DFT results

With r2SCAN+rVV10, we obtain for C8H9N3S in P2_1 a calculated Eg of 3.71 eV.
Calculations on Sc3MgN in C2/m with r²SCAN yield an absolute value of eQV_zz/h at the nitrogen nucleus of 0.339 MHz and a highest nuclear quadrupole resonance frequency of nitrogen of 0.266 MHz.
With r2SCAN+rVV10, we obtain for C3H2AgN3O3 in P21/c an elastic stiffness constant C46 of 11.6 GPa.
With r²SCAN, we obtain for (H3O)K(HSO4)2 in P2_1/c a V/N of 11.7 Å³/atom.